wurtzite germanium carbide by PET-OMAD-S+D3(BJ) (machine-learned potential) => mean atomic volume 12 Å³/atom